First-principles data

crystal; space group; system; functional; remark; result
SrCa3Mg4; P4/mmm; Zr substituting for Ca (site 1 of 3), 16.7% Zr; MGGAC; -; electronic DOS in a window of about ±0.4 eV centered on the Fermi energy 0.708 states/eV per atom
GaIn2P2Sb(010) surface; Imm2, no. 44; 12.5 Å film; r2SCAN+D3(BJ); -; electron affinity 3.67 eV
SnSr4O6; R-3c, no. 167; -; MS2; doubtful; orientationally averaged effective hole mass (harmonic average) 6.837 m0
RuLiO3; P21/m, no. 11; -; MACE-MPA-0 (machine-learned potential); "doubtful: it relaxed to a cell whose proportions differ from the given one's by over 8%; without LO-TO splitting"; top zone-centre optical mode 733 cm^-1
ordered AlP0.25Sb0.75; R3m, no. 160; neutral P vacancy defect, 32-atom cell; HSE; -; computed energy gap between occupied and unoccupied states 0.000 eV
SnNiFeO4; Imma, no. 74; Bi incorporated on the Fe sublattice, 1 in 4; r²SCAN; -; "spin polarization near EF -8.42 %; net spin magnetization integrated over the cell 4.633 μ_B; highest spin magnetic moment among all atomic sites 3.380 μ_B"
LaRuSbO6; P312; (11-20) surface, 7.9 Å film; GGA-PBEsol; -; γ_surf 1.25 J/m2
Rh4La2MgSi3; P-4m2, no. 115; -; LDA; -; electronic DOS in a window of about ±0.4 eV centered on the Fermi energy 0.608 states/eV per atom
Zr3Ti2C4N; Imm2; -; SCAN+rVV10; -; electronic DOS in a window of about ±0.4 eV centered on the Fermi energy 0.178 states/eV per atom
SiP2O7; P21/c, no. 14; neutral O vacancy defect (site 2 of 4), 40-atom cell, from the pure elements; r2SCAN+D3(BJ)-ATM; -; defect formation enthalpy ΔHf 4.83 eV
Ga3In2ScN6; P3m1, no. 156; Ge incorporated on the N sublattice (next to 3 Ga and 1 Sc), 1 in 24; r²SCAN; -; "cell length a 3.381 angstrom; unit-cell edge length c 16.57 angstrom; avg. dopant–NN distance (4 neighbors) 2.418 angstrom; volume change per atom 3.023 %"
Ba2SrCa; F-43m; neutral Ba-on-Sr antisite, 32-atom cell; r²SCAN; -; electronic DOS in a window of about ±0.4 eV centered on the Fermi energy 1.398 states/eV per atom
full-Heusler Co2MnGe; -; Sb incorporated on the Co sublattice, 1 in 16; GGA-PBEsol; -; "electronic DOS in a window of about ±0.4 eV centered on the Fermi energy 0.470 states/eV per atom; spin polarization near EF 18.34 %; net spin magnetization integrated over the cell 41.73 μ_B; highest spin magnetic moment among all atomic sites 3.131 μ_B"
Pd3Ni2Co5Fe2; C2/m, no. 12; -; GGA-PBEsol; -; "avg. distance from Ni to its 12 NNs 2.529 angstrom; avg. distance from Pd to its 12 NNs 2.581 angstrom"
hexagonal Y2O3; P-3m1, no. 164; Ag incorporated on the Y sublattice, 1 in 12; r²SCAN; -; "net spin magnetization integrated over the cell 2.001 μ_B; highest spin magnetic moment among all atomic sites 0.599 μ_B"
WP2; C2/m; (100) surface, 11.1 Å film; GGA-PBEsol; -; γ_surf 1.80 J/m2
V2RhGa; I4/mmm; (100) surface, 6.2 Å film; HSE; -; electron work function 4.53 eV
RhNaRb2Br6; -; (10-10)-oriented slab, about 13 Å thick (on the ordered crystal's own axes), with K for the outermost Rb; MGGAC; -; electron affinity 3.72 eV
Al2In2ScN5; Imm2, no. 44; B incorporated on the Al sublattice, 1 in 10; GGA-PBEsol; doubtful: the cell isn't fully relaxed; "computed largest eigenvalue gap in the neighborhood of the Fermi level 1.575 eV; computed energy gap between occupied and unoccupied states 1.575 eV"
Nb3Ta2Zr(110) surface; P4/mmm, no. 123; 7.0 Å film; HSEsol; -; computed electronic band gap 0.00 eV
AuV5(100) surface; Cmmm, no. 65; 6.5 Å film; WC; -; electronic DOS in a window of about ±0.2 eV centered on the Fermi energy 1.429 states/eV per atom
MoVTaC2(11-20) surface; R3m, no. 160; 4.5 Å film; optB88-vdW; doubtful: it includes the strain energy of another functional's geometry; γ_surf 3.30 J/m2
Ni3Co8Fe(10-10) surface; P-31m, no. 162; 7.4 Å film; PBEsol+DMFT; -; "largest lasting magnetic moment of any d shell in the paramagnetic regime 1.976 μ_B; maximum instantaneous local moment of a d shell 2.462 μ_B"
CuAuTeSe3; P21/m, no. 11; Nb incorporated on the Te sublattice, 1 in 4; SCAN+rVV10; doubtful: it includes the strain energy of another functional's geometry; substitution energy 2.04 eV
In6AsSb5; P4mm, no. 99; neutral Sb vacancy defect (site 1 of 5), 24-atom cell, from the pure elements; r²SCAN; doubtful: it includes the strain energy of another functional's geometry; defect formation enthalpy ΔHf 0.42 eV
FeRh2Sn; I4/mmm; (100) surface, 8.2 Å film; GGA-PBEsol; -; total magnetic moment per atom 0.94 μ_B/atom
RuTi2B2; P4/mbm, no. 127; -; LDA; -; electronic DOS in a window of about ±0.2 eV centered on the Fermi energy 0.220 states/eV per atom
In2Se; P63/mmc, no. 194; Cd incorporated on the In sublattice, 1 in 16; TM; -; electronic DOS in a window of about ±0.4 eV centered on the Fermi energy 0.270 states/eV per atom
CaN6; Fddd; Se substituting for N (2-fold site), 1 in 36; PBEsol+D3(BJ); doubtful; computed largest eigenvalue gap in the neighborhood of the Fermi level 1.609 eV
AuFe2Zr3; -; (101)-oriented slab, about 9 Å thick (on the ordered crystal's own axes); HSE; -; computed electronic band gap 0.00 eV
Ni5Zn2As; I4/mmm; (100) surface, 5.4 Å film; GGA-PBEsol; -; electronic DOS in a window of about ±0.2 eV centered on the Fermi energy 0.942 states/eV per atom
AuPt2Sr4; R-3m, no. 166; Ga incorporated on the Pt sublattice, 25% Ga; LDA; -; electronic DOS in a window of about ±0.4 eV centered on the Fermi energy 0.610 states/eV per atom